{"compound": "Cs2Ni2PaS4", "space_group": "C2/m", "method": "r²SCAN", "absolute local spin moment on Ni including SOC [Bohr magnetons]": 0.34}
{"compound": "Sc2ZrSn", "space_group": "P4/mmm", "method": "r²SCAN", "absolute local spin moment on Sc including SOC [Bohr magnetons]": 0.46, "absolute local spin moment on Zr including SOC [Bohr magnetons]": 0.74, "total spin moment M_spin with spin–orbit coupling (SOC) [μB per formula unit]": 2.34}
{"compound": "TlPb2OsO6", "space_group": "P2_1/c", "method": "r²SCAN", "absolute local spin moment on Os including SOC [Bohr magnetons]": 0.42, "total spin moment M_spin with spin–orbit coupling (SOC) [μB per formula unit]": 0.88}
{"compound": "Sr2EuTaO6", "space_group": "R-3", "method": "r²SCAN", "absolute local spin moment on Eu including SOC [Bohr magnetons]": 5.89, "total spin moment M_spin with spin–orbit coupling (SOC) [μB per formula unit]": 5.98}
{"compound": "AgCd2TeO6", "space_group": "P1", "method": "r²SCAN", "absolute local spin moment on Ag including SOC [Bohr magnetons]": 0.43}
{"compound": "Ag3Cd2PuO6", "space_group": "C2/m", "method": "r2SCAN+U", "absolute local spin moment on Pu including SOC [Bohr magnetons]": 2.67}
{"compound": "MoNi12Sn3", "space_group": "P4/mmm", "method": "r²SCAN", "absolute local spin moment on Mo including SOC [Bohr magnetons]": 0.24, "total spin moment M_spin with spin–orbit coupling (SOC) [μB per formula unit]": 0.55}
{"compound": "TiAu4", "space_group": "I4/m", "method": "r²SCAN", "absolute local spin moment on Ti including SOC [Bohr magnetons]": 0.53}